Computed values

crystal, symmetry, system, theory, remark, result
ordered WS1.5Te0.5, P2/m, "neutral sulfur vacancy defect (site 2 of 3), 24-atom cell, μ_i = μ_i(pure element)", r2SCAN+D3(BJ), -, defect formation energy 3.90 eV
CaAg2Sn, Pmmn, "hafnium at the calcium position, 1/8 substitution", DFT-r2SCAN, -, average DOS within approximately ±0.4 eV of the Fermi level 0.277 states/eV per atom
Ca5MnP4, Cm, "(010) facet, 8.1 Å thick layer", HSE12s, not the ground state, largest atomic spin magnetic moment 4.374 μ_B
NiCu3, Pmmn, "(001) surface, 4.3 Å film", MACE-MPA-0 (machine-learned potential), -, surface energy γ 1.37 J m⁻²
ordered PbS0.75Se0.25, Fmm2, -, DFT (LDA), -, computed widest band gap in the vicinity of the Fermi level 0.202 eV; computed HOMO-LUMO gap 0.202 eV
NaBiHf2O6, C2/m, "vanadium at the hafnium position, 1/6 substitution", DFT-r2SCAN, "doubtful: differences from other cells or methods may come from unequal k-meshes, smearings or other settings", largest atomic spin magnetic moment 0.768 μ_B
OsGe, P213, -, TM, -, atomic volume 14.4 Å³ per atom
AuInBi, P3m1, -, DFT-PBEsol, doubtful, average DOS within approximately ±0.2 eV of the Fermi level 0.402 states/eV per atom
TaRhNi4, F-43m, "neutral antisite rhodium on the nickel sublattice, 24-atom simulation cell", DFT-HSE06, -, average DOS within approximately ±0.4 eV of the Fermi level 0.592 states/eV per atom
ordered ZrSe1.5Te0.5, C2/m, -, rVV10, -, average DOS within approximately ±0.4 eV of the Fermi level 0.231 states/eV per atom
ZrTeHI, R3m, "2D slab, 2-layer-thick film", DFT (LDA), -, direction-averaged hole mass m_h (harmonic mean) 0.741 m_e
ordered Ga0.2Al0.8N, Imm2, -, PET-MAD-S 1.6 (machine-learned potential), -, atomic volume 10.6 Å³ per atom
Pd4Ag3, I4/mmm, "(001) facet, 14.0 Å thick layer", SG4, -, work function 4.30 eV
TaW5Mo2, I4/mmm, "neutral Mo-on-Ta antisite, 32-atom cell", DFT-HSE06, -, average DOS within approximately ±0.4 eV of the Fermi level 0.334 states/eV per atom
ordered In0.375Ga0.625N, Pm, "neutral indium vacancy defect (site 1 of 3), 32-atom cell, μ_i = μ_i(pure element)", r2SCAN+D3(BJ)-ATM, doubtful: it includes the strain energy of another functional's geometry, defect formation energy 5.99 eV
Rb2KAs, P63/mmc, "(0001) facet, 10.7 Å thick layer", rMS-RPBEl, -, IP 1.72 eV
BaPd2Ga, R-3m, "(10-10) surface, 7.6 Å film", DFT-PBEsol, doubtful, average DOS within approximately ±0.2 eV of the Fermi level 0.662 states/eV per atom
Zr2VTe4, C2/m, "(110) facet, 11.2 Å thick layer", DFT-PBEsol, -, average DOS within approximately ±0.2 eV of the Fermi level 0.617 states/eV per atom; spin polarisation in the vicinity of the Fermi level 27.66 %; largest atomic spin magnetic moment 2.274 μ_B
TiNi2, P63/mmc, "(10-10) facet, 4.1 Å thick layer", HSE03, -, work function 3.97 eV
NbIr2Co, P4/mmm, "Mn substituting for Co, 1 in 8", PET-OMat-S (machine-learned potential), -, energy of substitution 0.14 eV
CaNbBi2O8, Cmmm, "(010) facet, 7.1 Å thick layer", r2SCAN+D3(BJ)-ATM, -, work function 6.13 eV
Mn2NiO8, P-3, -, rVV10, -, computed electronic band gap 0.42 eV
YIr2P2, P4/nmm, -, DFT-r2SCAN, -, average DOS within approximately ±0.2 eV of the Fermi level 0.345 states/eV per atom
CoNi2Cu, P4/mmm, "(110) facet, 3.5 Å thick layer", DFT (LDA), -, work function 4.87 eV
monoclinic ZnMoO4, -, "zirconium at the molybdenum position, 1/4 substitution", DD-r2SCANH, -, computed HOMO-LUMO gap 0.000 eV
Co4Pd3, Immm, "(110) surface, 10.5 Å film", DFT-r2SCAN, -, work function 4.89 eV
Hf5Fe4Cu, P4/mmm, "(101) facet, 6.1 Å thick layer", DFT-r2SCAN, -, surface energy γ 2.81 J m⁻²
Cs2TaBr6, P-3m1, -, DFT-PBEsol, -, computed electronic band gap 0.00 eV
RbNaMg2Bi2, P4mm, "Be substituting for Mg, 1 in 8", PET-OMat-S (machine-learned potential), -, energy of substitution 1.56 eV
Ba2UZnO6, Fm-3m, "neutral U-on-Zn antisite, 40-atom cell, from the pure elements", DFT-r2SCAN, doubtful: the cell isn't fully relaxed, defect formation energy -5.82 eV
BaSr2CaSb2O, I4mm, "(100) surface, 9.9 Å film", DFT-HSE06, -, computed direct band gap 0.784 eV
Hf2TaSSe5, Cm, "2D slab, 1-layer slab", rVV10, -, average DOS within approximately ±0.2 eV of the Fermi level 0.341 states/eV per atom